Formula  Symmetry  Case  Functional  Remark  Result
orthorhombic SnInTi6  Pmm2  -  MS2  -  density of states within about 0.2 eV of the Fermi energy 0.979 states/eV per atom
trigonal CoZnKH6  P312  under 5 GPa pressure  TASK  -  calculated energy band gap 2.34 eV
monoclinic TiAu2Sr2Se5  C2/m  -  r²SCAN  -  mean distance between the gold site and the 4 closest atoms 2.661 Å
rhombohedral SrSiF  R-3m  -  DFT-LDA  -  effective mass of electrons 0.28 m_e
orthorhombic Al2InScN4  Cmmm  under 6 GPa pressure  HSE  -  calculated lowest direct band-gap energy E_dir 3.931 eV
triclinic C14H12O8S4  P-1  -  r2SCAN+D3(BJ)  -  directional harmonic mean hole mass ⟨1/m_h*⟩⁻¹ 2.154 m_e
monoclinic AlBi2S4Cl  C2/m  -  HSE  -  calculated lowest direct band-gap energy E_dir 2.731 eV
hexagonal MgBrI  P6_3mc  under 4 GPa pressure  r2SCAN+D3(BJ)  -  calculated lowest direct band-gap energy E_dir 4.083 eV
cubic AlRe4W  F-43m  -  HSE  without LO-TO splitting  highest optical phonon frequency at Γ 300 cm⁻¹
hexagonal GaTi4C2O  P-6m2  -  PBEsol+DMFT  -  largest long-lived d-shell local moment in the paramagnetic state 0.085 μB; largest equal-time local magnetic moment of any d shell 1.556 μB; quasiparticle mass renormalisation 1.146
trigonal Ga2Ag2ScSr  P-3m1  ε_[0001] = +2.25%, uniaxial  GGA-PBEsol  -  average volume per atom 21.9 Å³/atom
tetragonal Ag3Ni4W  I4/mmm  -  r²SCAN  -  density of states within about 0.2 eV of the Fermi energy 0.568 states/eV per atom; G_VRH 64.96 GPa; Young's modulus (Voigt–Reuss–Hill average) 172.9 GPa; second-order elastic constant C11 241.8 GPa; second-order elastic constant C12 131.2 GPa; second-order elastic constant C13 147.5 GPa